At the r2SCAN meta-GGA level, Pt₂PdZrSc₂ (space group #15) (+2% biaxial strain in the (001) plane, other dimensions held) shows a computed energy gap of 0.00 eV.
At the rMS-RPBEl level, VW2CN2 (space group Amm2) shows a computed energy gap of 0.00 eV.
At the DD-r2SCANH+SOC level, RhSbSe (space group #198) shows a computed energy gap of 1.04 eV.
At the HSE06 hybrid DFT level, LiPdBa₂ (space group #160) shows a computed energy gap of 0.00 eV.
According to HISS, Ga₇As₆P (space group #119) has a computed energy gap of 1.92 eV.
At the HSE12s level, GaRu₃ (space group #225) (on the lattice of Fe3Ga) shows a computed energy gap of 0.00 eV.
According to HSE06 hybrid DFT, PtTeBr₂ (space group #11) has a computed energy gap of 1.68 eV.
At the rSCAN level, AuKCl₂ (space group #166) shows a computed energy gap of 3.84 eV.
According to r2SCAN meta-GGA, GaAlN2 (space group Pmmn) (+4.5% shear strain between [010] and [001]) has a computed energy gap of 2.73 eV.
At the r2SCAN+rVV10 level, RaSrSTe (space group R3m) (+3% uniaxial strain along [0001]) shows a computed energy gap of 1.92 eV.
According to DFT (PBEsol), ZnTe (space group #181) (+2.4% biaxial strain in the (11-20) plane) has a computed energy gap of 0.42 eV. As measured, unstrained ZnTe (phase not stated) has a band gap of 2.26 eV (300 K, direct; zincblende and wurtzite not distinguished).
At the DFT-LDA level, stannite SnCdCu₂S₄ (space group #121) (+2.4% uniaxial strain along [001], other dimensions held) shows a computed energy gap of 0.00 eV. Measurements on unstrained SnCdCu2S4 (tetragonal, I-42m) find a band gap of 1.38 eV.